r2SCAN predicts that Hf6Cu7Zn16 (space group Fm-3m, #225) has an energy of formation of -0.24 eV/atom.

r2SCAN+rVV10 gives CuMg2AlSe4 (space group I-42m) a shear modulus of 22 GPa and a Young's modulus of 58 GPa.

a hydrogen-like model (on r2SCAN+rVV10's band mass) gives a lithium interstitial defect in MgHg4Se5 (space group I-4m2, #119) (remark: a hydrogen-like estimate) a defect's donor level, below the conduction-band bottom of 0.00 eV and a defect's deepest level, from the nearer band edge of 0.00 eV.

r2SCAN predicts that HfCoAl2 (space group Cmcm, #63) has a density of 7.96 g/cm³, an energy above competing phases of 22 meV/atom, a cohesive energy of 5.10 eV/atom and a states at Fermi level of 0.45 per eV per atom.

a hydrogen-like model (on r2SCAN's band mass) predicts that a bismuth substitutional on beryllium in Be2Ge2As3P (space group C2, #5) (remark: a hydrogen-like estimate) has a defect's donor level by HSE06, below the conduction-band bottom of 0.04 eV.

r2SCAN predicts that Mo3Zn3N (space group Fd-3m, #227) has a shear modulus of 123 GPa and a Young's modulus of 315 GPa.

the study of a defect in HSE06 (with r2SCAN's lattice and size correction) gives I on Sb's site in Al2BiSb (space group I-42d) a defect's donor level by HSE06, below the conduction-band bottom of 0.18 eV and a defect's deepest level by HSE06, from the nearer band edge of 0.18 eV.

DD-r2SCANH with spin-orbit coupling predicts that HgZn3Te4 (space group Pmn21, #31) has a calculated band gap of 1.54 eV.

r2SCAN gives Er4P3Te (space group P63/mmc, #194) (remark: 4f moments left out) a net moment of 0.00 μB/atom.

optB86b-vdW predicts that Li2CuAs (space group P63/mmc, #194) has a net moment of 0.00 μB/atom.

r2SCAN gives Pd4ZnSi (space group Pnma, #62) a calculated band gap of 0.00 eV.

QSGW with the vertex gives Ag2In2Se3S (space group C2, #5) a band gap by QSGW with the vertex of 1.49 eV and a least direct gap by QSGW with the vertex of 1.49 eV.